Ba2CuAgNi2F12 (space group C2) by DFT-PBEsol => average volume per atom 15.6 Å^3/atom